{"formula": "Si-N bond breaking by H2O (HF-assisted, aqueous, Si3N4 cluster model Si(NH2)2F-NHSiH3)", "case": "associative pathway, 3 additional explicit waters, etchant concentration 1 mol/L", "xc": "PBE0-D3(BJ)/SMD//B3LYP-D4", "remark": "this method missed its lab check", "ΔGRC relative to isolated reactants (T = 25 °C) [kJ/mol]": 11.2, "ΔG‡(TS1) vs. separated reactants (Si–O formation, 25 °C) [kJ/mol]": 32.4, "ΔG of the first intermediate (adduct) vs. separated reactants at 25 °C [kJ/mol]": -1.4, "ΔG‡ of TS2 (3 H transfers) measured from the separated reactants at 25 °C [kJ/mol]": 20.1, "G(INT2, adduct) − G(separated reactants) at 25 °C [kJ/mol]": -20.5, "relative free energy of TS3 (2 H transfers, 25 °C, isolated reactants = 0) [kJ/mol]": -14.2}
{"formula": "HF adsorbed on fluorinated hexagonal La2O3(0001), with 15.0 F per nm²", "case": "coverage 0.83 per nm², intact", "xc": "r2SCAN+rVV10", "remark": "one of several forms of this termination; the surface is metastable, as it has a lower form", "adsorbate charge state from Bader charge analysis (net charge, electron gain negative) [e]": -0.02, "adsorption-induced vacuum level shift [eV]": 0.12}